We ran r2SCAN meta-GGA on VW12Pb (space group I4/mmm) and found that its mass density is 17.47 g/cm³, its decomposition energy (negative if stable) is 65 meV atom⁻¹, its E_coh per atom is 7.33 eV/atom and its total density of states (TDOS) at EF is 0.41 per eV per atom.
When ScCoGe (space group P-62m) is calculated with r2SCAN meta-GGA, the total density of states (TDOS) at EF is 0.30 per eV per atom.